Task: estimate the vdW-DF3-opt1 result for Pt3TeS2Se3 [Cm] (-3% uniaxial strain along [010], other dimensions held).
Answer: average DOS within approximately ±0.2 eV of the Fermi level 0.172 states/eV per atom

Task: estimate the DFT-PBEsol result for Au₂RhTa [P4/mmm].
Answer: average DOS within approximately ±0.2 eV of the Fermi level 1.169 states/eV per atom, mean Fermi speed 2.628 10⁵ m/s, polycrystalline shear modulus in the Voigt-Reuss-Hill approximation 53.00 GPa, Young's modulus (Voigt–Reuss–Hill average) 147.7 GPa, c11 318.4 GPa and c12 159.4 GPa

Q: What does HISS give for WTaSiC₃ [P3m1]?
A: The average DOS within approximately ±0.2 eV of the Fermi level is 0.232 states/eV per atom.

Task: estimate the rev-vdW-DF2 result for HfMoSi2C4 [P3m1] (+2% biaxial strain in the (0001) plane, other dimensions held) (remark: doubtful: the average over energy may be far from the value at the Fermi level itself, and can even change the other way).
Answer: average DOS within approximately ±0.2 eV of the Fermi level 0.343 states/eV per atom

Q: What does DFT (LDA) give for YAl2 [P6/mmm] (-1% biaxial strain in the (0001) plane)?
A: The average DOS within approximately ±0.2 eV of the Fermi level is 0.404 states/eV per atom, the mean Fermi speed is 5.825 10⁵ m/s and the ⟨σ∥⟩ (tension positive) is -1.762 GPa.

Q: What does MS1 give for ZnPtAgSc [F-43m]?
A: The average DOS within approximately ±0.2 eV of the Fermi level is 0.449 states/eV per atom and the mean Fermi speed is 7.131 10⁵ m/s.

Task: estimate the DFT (r2SCAN) result for Pt₂Nb [Fd-3m] (in the NbCo₂ lattice).
Answer: average DOS within approximately ±0.2 eV of the Fermi level 0.765 states/eV per atom

Task: estimate the DFT (r2SCAN) result for YNb2Ni2 [I4/mmm].
Answer: average DOS within approximately ±0.2 eV of the Fermi level 1.371 states/eV per atom

Q: What does r²SCAN+D3(BJ)-ATM give for ordered In₀.₇₅Ga₀.₂₅ [Pm-3m] (remark: doubtful: the k-mesh, or the interpolation on it, may be too coarse)?
A: The average DOS within approximately ±0.2 eV of the Fermi level is 0.509 states/eV per atom and the mean Fermi speed is 11.74 10⁵ m/s.

Task: estimate the HSE12 result for cubic Laves phase Co₂Nb.
Answer: average DOS within approximately ±0.2 eV of the Fermi level 0.654 states/eV per atom

Q: What does v2-sregTM give for RuSi [Pnma] (on the lattice of NiSi)?
A: The average DOS within approximately ±0.2 eV of the Fermi level is 0.639 states/eV per atom.

Task: estimate the DFT-PBEsol result for BaWAs3 [C2/m] (at 4.5 GPa).
Answer: average DOS within approximately ±0.2 eV of the Fermi level 0.361 states/eV per atom

Task: estimate the DFT (LDA) result for Zr₂Se [P6₃/mmc].
Answer: average DOS within approximately ±0.2 eV of the Fermi level 0.516 states/eV per atom

Task: estimate the DFT (r2SCAN) result for ScHfTi2O4 [P2/m].
Answer: average DOS within approximately ±0.2 eV of the Fermi level 0.532 states/eV per atom

Task: estimate the rev-vdW-DF2 result for SnCuPdAu [I-4m2] (remark: doubtful: it relaxed to a cell whose proportions differ from the given one's by over 8%).
Answer: average DOS within approximately ±0.2 eV of the Fermi level 0.486 states/eV per atom and mean Fermi speed 6.792 10⁵ m/s

Q: What does DFT-PBEsol give for SbTe5 [P2/m] (+3% biaxial strain in the (001) plane, other dimensions held)?
A: The average DOS within approximately ±0.2 eV of the Fermi level is 0.494 states/eV per atom, the strain energy Es is 14.18 meV per atom and the ⟨σ∥⟩ (tension positive) is 2.270 GPa.

Q: What does rev-vdW-DF2 give for ordered In₁.₅Ga₀.₅NAs [P3m1]?
A: The average DOS within approximately ±0.2 eV of the Fermi level is 0.094 states/eV per atom.

Task: estimate the DFT (r2SCAN) result for T′-La2CuO4 [I4/mmm] (-1% biaxial strain in the (001) plane).
Answer: average DOS within approximately ±0.2 eV of the Fermi level 0.103 states/eV per atom, strain energy Es 2.972 meV per atom and ⟨σ∥⟩ (tension positive) -3.361 GPa

Q: What does hybrid DFT (HSE06) give for Hg4S3Se [I4/mmm] (on the lattice of Cd4S3Se)?
A: The average DOS within approximately ±0.2 eV of the Fermi level is 0.341 states/eV per atom.

Q: What does DFT-PBEsol give for ordered Mg₀.₂₅Hg₀.₇₅O [Cmmm]?
A: The average DOS within approximately ±0.2 eV of the Fermi level is 0.129 states/eV per atom.

Q: What does DFT (r2SCAN) give for GaNiPtHf [F-43m]?
A: The average DOS within approximately ±0.2 eV of the Fermi level is 0.587 states/eV per atom and the mean Fermi speed is 4.549 10⁵ m/s.

Q: What does mBEEF give for Mo₂Nb [Fd-3m]?
A: The average DOS within approximately ±0.2 eV of the Fermi level is 1.185 states/eV per atom.

Task: estimate the PBEsol+SOC result for Co₃PtSr₂ [R-3m].
Answer: average DOS within approximately ±0.2 eV of the Fermi level 1.121 states/eV per atom, largest atomic spin magnetic moment 1.545 μ_B and magnitude of the largest atomic orbital magnetic moment 0.130 μ_B

Q: What does PBEsol+SOC give for ZrVRu2 [P4/mmm]?
A: The average DOS within approximately ±0.2 eV of the Fermi level is 1.182 states/eV per atom, the largest atomic spin magnetic moment is 0.664 μ_B and the magnitude of the largest atomic orbital magnetic moment is 0.013 μ_B.